DFT results

orthorhombic Ge₃O₈Si (space group Pmmm, #47) by GGA-PBEsol -> bulk modulus 246 GPa
orthorhombic La₂NiSb (space group Amm2, #38) by GGA-PBEsol -> bulk modulus 60 GPa